Y2TaNbO8 [No. 3] / MACE-MPA-0+D3(BJ) (machine-learned potential) / V/N 12.5 Å³/atom
Y6ScAlN8 [No. 10] / SevenNet-l3i5 (machine-learned potential) / V/N 13.7 Å³/atom
CsPtF6 [No. 166] / DFT (PBEsol) / V/N 18.1 Å³/atom
NaBiS2 [R3m], R3m order with 40% unlike pairs / PET-OMAD-S (machine-learned potential) / V/N 24.0 Å³/atom
TiPt2S2Se4 [No. 156], pressure: 0.5 GPa / DFT-LDA / V/N 18.8 Å³/atom
Ti3AlC2 MAX phase, -2% equibiaxial strain in (11-20) / hybrid DFT (HSE06) / V/N 12.1 Å³/atom
Nb2Co5NiAl4 [I4/mmm] / DFT (PBEsol) / V/N 12.1 Å³/atom
MnNiGe [No. 194], ↑↑ spin arrangement / DFT (PBEsol) / V/N 12.0 Å³/atom